{"compound": "aqueous Si–C hydrolysis by H2O in SiC or SiCO modeled as a SiF3-CH2Si(OH)3 cluster", "system": "3 additional explicit water molecules, pure water, associative mechanism", "method": "B3LYP-D4/C-PCM", "remark": "this method missed its lab check", "Gibbs energy rise at 25 °C (between the two points that set ωB97M-V's barrier) [kJ/mol]": 161.4}
{"compound": "attack of H3PO4(aq) that breaks the Si–N bond of Si(NH2)2(OH)-NHSiH3 (a cluster representing silicon nitride)", "system": "2 additional explicit water molecules, 1 M etchant, associative mechanism", "method": "B3LYP-D4/C-PCM", "remark": "this method missed its lab check; probably overstates the barrier, as another protonated group would leave first; another path, with a much lower barrier, may be taken instead; ωB97M-V's Si-N barriers are far below those from measured etch rates", "Gibbs energy rise at 25 °C (between the two points that set ωB97M-V's barrier) [kJ/mol]": 58.7}
{"compound": "the aqueous cleavage of the W-O bond of WO2(OH)-OWO2OH (a cluster model of WO3) by HF", "system": "2 further explicit waters, etchant at 1 mol/L, a path on which the metal first binds the new group", "method": "B3LYP-D4/C-PCM", "remark": "this method missed its lab check; a lower path may exist; rough, as its top isn't a saddle; the metal has fewer neighbors than in many solids, so may react far more easily than its film; the metal may hold too few waters; ωB97M-V's barriers on metals are below measured ones; forms with a further bridge, which can be much lower, were left out", "Gibbs energy rise at 25 °C (between the two points that set ωB97M-V's barrier) [kJ/mol]": 54.7}
{"compound": "aqueous Ga–Sb oxidation reaction between Br2 and the GaCl2(H2O)–SbH2 molecular cluster model of GaSb", "system": "3 additional explicit water molecules, 1 M etchant, stepwise oxidation", "method": "B3LYP-D4/C-PCM", "remark": "this method missed its lab check; a deeper minimum may come first, from which it would be higher; rough, as its top isn't a saddle; the metal has fewer neighbors than in many solids, so may react far more easily than its film; the metal may hold too few waters; ωB97M-V's barriers on metals are below measured ones", "Gibbs energy rise at 25 °C (between the two points that set ωB97M-V's barrier) [kJ/mol]": 9.9}
{"compound": "aqueous oxidation of the Si-H bond of Si-H at a corner of a ten-atom cage cut from silicon and capped with H, as on a (111) face (a cluster model of silicon) by H2O2 with F⁻", "system": "extra explicit H2O: 3, etchant: 1 M and preassociated, oxidation: multistep", "method": "B3LYP-D4/C-PCM", "remark": "this method missed its lab check", "Gibbs energy rise at 25 °C (between the two points that set ωB97M-V's barrier) [kJ/mol]": 121.8}
{"compound": "Al-P bond-breaking step in wet etching of AlP (modeled by the AlCl2(H2O)-PH2 cluster) by liquid water", "system": "hydrolysis in pure water, 3 additional explicit water molecules", "method": "B3LYP-D4/C-PCM", "remark": "this method missed its lab check; the metal has fewer neighbors than in many solids, so may react far more easily than its film; the metal may hold too few waters; ωB97M-V's barriers on metals are below measured ones", "Gibbs energy rise at 25 °C (between the two points that set ωB97M-V's barrier) [kJ/mol]": 25.9}
{"compound": "aqueous Si–Ge oxidation reaction between H2O2 and the Si(OH)2F–GeH3 molecular cluster model of SiGe", "system": "3 additional explicit water molecules, 1 M etchant, stepwise oxidation", "method": "B3LYP-D4/C-PCM", "remark": "this method missed its lab check; ωB97M-V's barriers for Ge and SiGe are far above those from measured etch rates", "Gibbs energy rise at 25 °C (between the two points that set ωB97M-V's barrier) [kJ/mol]": 67.6}
{"compound": "Sn-O bond breaking by H3PO4(aq) in SnO modeled as a Sn(OH)-OSnOH cluster", "system": "3 extra explicit H2O, [etchant] = 1 M, incoming ligand coordinates to the metal first", "method": "B3LYP-D4/C-PCM", "remark": "this method missed its lab check; rough, as its top isn't a saddle; the metal has fewer neighbors than in many solids, so may react far more easily than its film; the metal may hold too few waters; ωB97M-V's barriers on metals are below measured ones; forms with a further bridge, which can be much lower, were left out", "Gibbs energy rise at 25 °C (between the two points that set ωB97M-V's barrier) [kJ/mol]": 32.4}
{"compound": "HF2⁻-induced splitting of NbO(OH)2-ONbO(OH)2 (Nb2O5 model cluster) at its Nb–O bond under aqueous conditions", "system": "3 extra explicit H2O, [etchant] = 1 M, incoming ligand coordinates to the metal first", "method": "B3LYP-D4/C-PCM", "remark": "this method missed its lab check; rough, as its top isn't a saddle; the metal has fewer neighbors than in many solids, so may react far more easily than its film; the metal may hold too few waters; ωB97M-V's barriers on metals are below measured ones; forms with a further bridge, which can be much lower, were left out", "Gibbs energy rise at 25 °C (between the two points that set ωB97M-V's barrier) [kJ/mol]": 49.7}
{"compound": "Si–Br bond scission by HF2⁻(aq) in the Si(SiH3)3–Br cluster representing a halogen-etched Si surface", "system": "1 extra explicit H2O, etchant concentration 1 mol/L, stepwise via adduct", "method": "B3LYP-D4/C-PCM", "remark": "this method missed its lab check; rough, as its top isn't a saddle; with so few waters the barrier may be far off", "Gibbs energy rise at 25 °C (between the two points that set ωB97M-V's barrier) [kJ/mol]": 35.3}
{"compound": "Si-H bond oxidation by H2O2 together with HCl in water, with the Si(OSiH3)2(SiH3)-H cluster representing silicon's native oxide", "system": "1 mol dm⁻³ preassociated etchant, 3 further water molecules treated explicitly, oxidation in one elementary step", "method": "B3LYP-D4/C-PCM", "remark": "this method missed its lab check", "Gibbs energy rise at 25 °C (between the two points that set ωB97M-V's barrier) [kJ/mol]": 114.1}